Computed values

Be3ZnSTeSe2 (Cm), (010) slab, 15.2 Å film
functional: r²SCAN+D4
EA: 3.8 eV

rutile-type IrO2, (100) slab, 4.5 Å film
functional: DFT (PBEsol)
WF: 6.1 eV

3R-MoTe2 (R3m), sheet, 1 layer
functional: r²SCAN+rVV10
ΔH_f: -0.2 eV atom⁻¹

Ni2PAs (P-6m2), (11-20) slab, 8.7 Å film
functional: rVV10
DOS within ~0.2 eV of E_F: 0.552 states/eV per atom

BaSrCl4 (P4/mmm), (101) slab, 8.2 Å film
functional: DFT (PBEsol)
IP: 7.1 eV

BaSrCaReS6 (I-4)
functional: DFT (r2SCAN)
remark: doubtful: it includes the strain energy of another functional's geometry
ΔH_f: -1.4 eV atom⁻¹

SrTiO3 (Amm2), neutral O vacancy (V_O) (5-fold site), 30-atom cell, from the pure elements
functional: MACE-MPA-0+D3(BJ) (machine-learned potential)
E_f: 5.3 eV

LiAg2Cd (P4/mmm), (110) surface, 9.1 Å film
functional: DFT (PBEsol)
surface energy γ: 0.8 J m-2

Ti2SeS (P-6m2), (11-20) surface, 9.8 Å film
functional: PET-OMat-S (machine-learned potential)
surface energy γ: 0.9 J m-2

MgZnSSe (P3m1), (11-20) surface, 10.1 Å film
functional: PBEsol+D3(BJ)
IP: 6.1 eV

L10 NiPt
functional: DFT (PBE)
lattice parameter a: 2.721 Å
lattice parameter c: 3.623 Å
volumetric mass density: 15.70 g/cc
average distance from each atom to its closest neighbor: 2.643 Å
shortest interatomic contact: 2.643 Å

GeSb2Se2Te2, Bi-on-Te substitution (Bi_Te) (3-fold site) in a sheet, 1 in 8
functional: DFT (PBEsol)
remark: doubtful
WF: 4.8 eV